DFT results

r²SCAN run on Pr2Ta2O7Cl2 in #12 finished: bulk modulus = 139 GPa
r²SCAN run on PtZnGe in #216 finished: bulk modulus = 133 GPa